Computed values

At the DFT (r2SCAN) level, the (F_i–Lu_Hf) defect complex in m-HfO2 (charge -2, atom: F with 2 Hf at 2.18 to 2.26 Å, 7 O at 2.31 to 2.79 Å and 1 Lu at 2.44 Å, part of the defect) shows a Bader charge of F (ground state) of -0.80 e. According to r²SCAN on r²SCAN+rVV10 geometries, an F atom (bonded to C, and to Al of the surface) of intact adsorbed octafluorocyclobutane on clean AlN(10-10) slab (at a coverage of 1.08/nm²) has a Bader charge of F (ground state) of -0.72 e. According to r²SCAN on r²SCAN+rVV10 geometries, an F atom (bonded to Ta; 4.4 Å above the adsorbate-free surface's top heavy atom) of intact adsorbed TaF5 on clean (111) surface of iridium (at a coverage of 0.98/nm²) (remark: a charge-transfer final state, so the main line may lie higher) has a Bader charge of F (with the core hole, counting its charge) of 0.04 e and an adsorbate's gain of Bader electrons with the core hole (which overstates the charge transfer) of 0.67. According to r²SCAN on r²SCAN+rVV10 geometries, an F atom (bonded to Ta; F-Ta 1.85 Å) of intact adsorbed TaF5 on Si(100)-(2×1), with one OH and one H on each dimer, and every OH on the same side of the row (coverage 0.85 per nm²) (remark: the surface is metastable, as it has a lower form; less sure, as electrons probably drifted into a level that the hole pulls down) has a Bader charge of F (with the core hole, counting its charge) of 0.07 e and an adsorbate's gain of Bader electrons with the core hole (which overstates the charge transfer) of 0.20. At the DFT (r2SCAN) level, an added F atom (bonded to 6 Ti at 2.19 to 2.45 Å; 1.0 Å into the electrode from the electrode's outer plane that the polarization points towards) at F on N's site (1.0 Å into the electrode from the electrode's outer plane that the polarization points towards) in a stack of TiN(111)/o-Hf0.5Zr0.5O2/TiN(111) capacitor with 5.6 excess O atoms/nm² (remark: one small model of the interface; the oxide has a head-to-head domain wall) shows a Bader charge of F (ground state) of -0.90 e.